MS0 predicts that CaTl2Se2O8 [R-3m] has a CBM effective mass of 0.63 m_e. r²SCAN gives Al4N2PAs [R3m] (biaxially strained by +2.4% in the (11-20) plane) an average volume per atom of 16.0 Å3/atom. HSE06 predicts that MgZnSe2 [Pmc21] has a crystallographic density D_x of 4.161 g/cm³, a mean nearest-neighbor separation of 2.495 Å, a cell length a of 4.113 Å, a lattice constant b of 7.153 Å, a cell length c of 6.718 Å and a Mg-site bond length averaged over the 4 nearest neighbours of 2.565 Å. MACE-MPA-0 (machine-learned potential) predicts that Na4SrCSe [P-6m2] (remark: doubtful: it relaxed to a cell whose proportions differ from the given one's by over 8%) has a Voigt–Reuss–Hill shear modulus of 2.70 GPa, an E_Hill of 7.85 GPa, an elastic stiffness constant C11 of 40.67 GPa, an elastic stiffness constant C12 of 38.56 GPa, an elastic stiffness constant C13 of 19.41 GPa and an elastic stiffness constant C33 of 29.12 GPa.